## orthorhombic Hf24 Pb1 Si15(010) surface in Imm2
r2SCAN results
γ_surf: 2.4 J m-2